Simulation summary

Compound; Case; Theory; Remark; Harmonic vibrational wavenumber ν̃ [cm-1]
a-SiO₂ (4.1 OH/nm²); "band of the Hf-N stretch of N bonded to two C and Hf (mixed with the rock of CH3 bonded to C; the higher in wavenumber of 2 such; one mode per cell) at the reacting site before the step O-H* + (O)2Hf(NEtMe)2* → (O)3Hf(NEtMe)* + HNEtMe (earlier: Hf(NEtMe)4 binds at O-H and loses NEtMe as HNEtMe, then the grafted group loses NEtMe as HNEtMe to another O-H), in-plane cell area of 1.5 nm²"; PBEsol; "such values missed their lab check in r2SCAN+rVV10; one small patch, and a learned potential made the glass"; 569